{"compound": "a (001) superlattice of anatase TiO2 and HfO2", "system": "1 and 1 cation planes in turn, stress-free, space group C2", "method": "r2SCAN+rVV10", "remark": "not checked against measurements", "effective number of nearest neighbors around Ti": 5.6, "maximum Ti displacement from the ideal position [Å]": 0.14, "maximum O displacement from the ideal position [Å]": 0.12}
{"compound": "clean amorphous InGaZnO4 surface", "system": "C atom (in C2H5; bonded to 2 H and C, and to Ga of the surface) of reacted AlEt3 (split into C4H10Al (on O) and C2H5 (on Ga)), coverage 0.86 × 10¹⁴ cm⁻²", "method": "r2SCAN+rVV10", "remark": "one small patch, and a learned potential made the glass; other products may be lower", "d(C–H) [Å]": 1.09, "C–C bond length [Å]": 1.53, "distance from adsorbate C to the bonded surface Ga atom [Å]": 1.95, "height relative to the topmost heavy atom of the surface before adsorption [Å]": 0.7}
{"compound": "the reaction SiH2N(C(CH3)(NCH3))(CH3)* → Me-amd* + SiH2* on Co/Si-terminated CoSi(100)", "system": "Me-amd: N,N'-dimethylacetamidinate", "method": "r2SCAN+rVV10//rev-vdW-DF2", "remark": "not checked against measurements; the slab's lower magnetic state isn't used", "reaction energy relative to isolated adsorbed species, without coadsorbate interactions [eV]": -0.35}
{"compound": "OH-functionalized amorphous SiO2 at 4.1 OH/nm²", "system": "etch step (*O)3SiF + H2S(g) → (*O)2SiF(SH) + *OH (H2S breaking the Si-O back bond), 1.45 nm² slab cell, reaction at the Si with starting bonds of 1.58 Å to F and 1.60, 1.61 and 1.63 Å to O, of which the 1.63 Å one is cleaved", "method": "rev-vdW-DF2//r2SCAN+rVV10", "remark": "not checked against measurements; one patch of a glass that a learned potential made; one site of one small amorphous model; the reference surface relaxed to a lower form; the surface is metastable, as it has a lower form", "ΔE_ads prior to reaction (< 0 when bound) [eV]": -0.41, "reaction energy ΔEr (product relative to isolated reactants) [eV]": -0.42}
{"compound": "interstitially incorporated Na in H-containing amorphous SiBCN (8% H)", "system": "q = +1, midgap Fermi level, mean over the most stable site in each supercell", "method": "HSE06 on r2SCAN geometries", "remark": "not checked against measurements; the glass is a bond-switching model; the guest binds to a flaw of the glass in some cells; the glass settled further in some cells", "solution energy relative to a free Na atom [eV]": -2.44}
{"compound": "Nb at the Σ19 (116)[1-10] symmetric tilt grain boundary in bcc Mo", "system": "one solute atom per 0.61 nm²", "method": "DFT-PBEsol", "remark": "the same calculation in r2SCAN missed its lab check", "solute segregation energy to the lowest-energy site from a substitutional site in bulk Mo (negative if bound) [eV]": -0.40}
{"compound": "isolated neutral Rb–Pd diatomic system", "system": "lowest electronic state found, relative to the separated-atom limit", "method": "scalar-relativistic Hartree-Fock", "remark": "not checked against measurements", "V(r = 0.7 Å) [eV]": 845.9, "V(r = 0.8 Å) [eV]": 520.2, "V(r = 0.9 Å) [eV]": 317.2, "V(r = 1 Å) [eV]": 194.7, "V(r = 1.1 Å) [eV]": 121.8, "V(r = 1.2 Å) [eV]": 77.64}
{"compound": "reaction Ti(N(CH3)2)2(NH2)* + H* → Ti(N(CH3)2)(NH2)* + HN(CH3)2* on N/Ti-terminated TiN(100)", "method": "harmonic transition-state theory on RPBE//rev-vdW-DF2", "remark": "the saddle is only one stage's, and another may be higher; DFT didn't follow the whole path", "log10 of the forward rate constant in s⁻¹ at 200 °C, per site at unit coverages": 1.1, "log10 of the forward rate constant in s⁻¹ at 300 °C, per site at unit coverages": 3.2, "log10 of the forward rate constant in s⁻¹ at 400 °C, per site at unit coverages": 4.6, "log10 of the reverse rate constant in s⁻¹ at 300 °C, per site at unit coverages": 5.0}